## monoclinic HfO2 (space group P21/c), W on Hf's site next to interstitial O, charge -1, spin 1/2, about C1 symmetry, nucleus: O with 1 W at 2.01 Å, 2 Hf at 2.14 to 2.22 Å and 1 O at 2.26 Å, part of the defect, 2.01 Å from the atom with the most spin
HSE06 hybrid DFT results
principal component of A(¹⁷O) with the smallest absolute value: 0.67 MHz
¹⁷O principal hyperfine coupling constant (middle by magnitude): 5.85 MHz
principal component of A(¹⁷O) with the largest absolute value: -17.0 MHz
core correction A_1c to the ¹⁷O Fermi-contact hyperfine coupling: 2.54 MHz